DFT results

Rb2PdF2Cl2 (Cmmm), substitutional sulfur on the chlorine site, 1/8 substitution
functional: r²SCAN
net magnetic moment of the simulation cell (spin only): 1 μ_B
max. atomic spin moment ms: 0.457 μ_B

In7GaSe8, neutral In vacancy (site 1 of 3) in a sheet, 32-atom cell
functional: r²SCAN
remark: doubtful
net magnetic moment of the simulation cell (spin only): 0.333 μ_B
max. atomic spin moment ms: 0.045 μ_B

orthorhombic BaSi2 (Pnma), Fe substituting for Si (site 1 of 3), 1 in 32
functional: r²SCAN
net magnetic moment of the simulation cell (spin only): 4 μ_B
max. atomic spin moment ms: 2.981 μ_B

InGaSe2 (Pmm2), substitutional lead on the gallium site (site 2 of 2), 1/8 substitution
functional: HSE06+D3(BJ)
remark: doubtful
net magnetic moment of the simulation cell (spin only): 0.000 μ_B
max. atomic spin moment ms: 0.000 μ_B

Mn3Pt12Ga (P4/mmm)
functional: PBEsol
remark: doubtful
net magnetic moment of the simulation cell (spin only): 12.33 μ_B

V2FeNiSn2 (I-42d), neutral tin-on-vanadium antisite defect, cell size N_atoms = 24
functional: PBEsol
remark: doubtful: the moment doesn't fit the electron count, so bands are partly filled on this k-mesh
net magnetic moment of the simulation cell (spin only): 0.589 μ_B
max. atomic spin moment ms: 0.217 μ_B

K2NiPbN6O12 (Fm-3), substitutional carbon on the nitrogen site, 1/12 substitution
functional: LDA
net magnetic moment of the simulation cell (spin only): 3 μ_B
max. atomic spin moment ms: 1.287 μ_B

Mn3SnC (Pm-3m), substitutional boron on the carbon site, 1/7 substitution
functional: HSE06
net magnetic moment of the simulation cell (spin only): 64.86 μ_B
max. atomic spin moment ms: 3.030 μ_B

InGaZnO4 (R3m), Rh substituting for Ga, 1 in 4
functional: LDA
net magnetic moment of the simulation cell (spin only): 2 μ_B
max. atomic spin moment ms: 1.339 μ_B

PbGeI4 (C2/m), substitutional aluminum on the lead site, Al doping level: 25%
functional: rVV10
net magnetic moment of the simulation cell (spin only): 1 μ_B
max. atomic spin moment ms: 0.388 μ_B

ZnBi2MnO6 (R3), neutral missing bismuth atom (site 2 of 2), cell size N_atoms = 30
functional: PBEsol+U
net magnetic moment of the simulation cell (spin only): 6.002 μ_B
max. atomic spin moment ms: 3.053 μ_B

La3SO3 (R-3), neutral copper in an interstitial position, cell size N_atoms = 28
functional: r2SCAN+D3(BJ)
remark: doubtful: the run may have ended in a false, metastable or unconverged electronic or spin state
net magnetic moment of the simulation cell (spin only): 0.125 μ_B
max. atomic spin moment ms: 0.028 μ_B

Mn3WO6 (R-3), substitutional molybdenum on the tungsten site (site 1 of 2), 1/4 substitution
functional: r²SCAN
remark: not the ground state
net magnetic moment of the simulation cell (spin only): 60 μ_B
max. atomic spin moment ms: 4.477 μ_B
median optical transition energy E_med: 3.458 eV

RbUO3 (Pm-3m), Na substituting for Rb, 1 in 8
functional: TASK
net magnetic moment of the simulation cell (spin only): 8.001 μ_B
max. atomic spin moment ms: 1.151 μ_B

Sr2OTe (Cmcm), substitutional bromine on the tellurium site, 1/8 substitution
functional: TM
remark: doubtful
net magnetic moment of the simulation cell (spin only): 0.010 μ_B
max. atomic spin moment ms: 0.000 μ_B

MgCd2Se3 (Imm2), neutral missing cadmium atom, cell size N_atoms = 30
functional: r²SCAN
remark: doubtful: the moment doesn't fit the electron count, so bands are partly filled on this k-mesh
net magnetic moment of the simulation cell (spin only): 1.754 μ_B
max. atomic spin moment ms: 0.301 μ_B